monoclinic HfO2, (Ta_{Hf} + Ba_{Hf}) complex, charge -2, spin 1/2, about C1 symmetry, nucleus: Hf with 7 O at 2.04 to 2.23 Å, 3.38 Å from the atom with the most spin
functional: HSE06
integrated spin magnetization in the atom's Voronoi volume: 0.007 electrons
s contribution to the site's PAW-sphere spin magnetisation: 0.001 electrons
d-projected spin magnetization within the atom's PAW sphere: 0.006 electrons

4H-SiC, (F_{i} + Mg_{Si}) complex, 4H polytype, charge +1, spin 1, on the quasi-cubic site of Si, about Cs symmetry, nucleus: C with 3 Si at 1.85 to 1.87 Å and 1 Mg at 2.12 Å, with the most spin, mean of 2 alike
functional: r²SCAN on HSE06 geometries
integrated spin magnetization in the atom's Voronoi volume: 0.530 electrons